First-principles data

At the WC level, a neutral O interstitial in InGaNAs in Cm (32-atom cell) shows a DOS within ~0.4 eV of E_F of 0.125 states/eV per atom.
According to optPBE-vdW, Cl6FeFr2Na in Fm-3m has an average electron effective mass of 3.60 m₀.
According to MACE-MPA-0+D3(BJ) (machine-learned potential), Bi substituting for Hg (next to 1 S and 3 Se) in Cd4Hg2S5Se in P3m1 (1 in 6) has a ΔE_sub of 0.44 eV.
According to LDA, N5NbY4 in I4 has a DOS within ~0.2 eV of E_F of 0.284 states/eV per atom.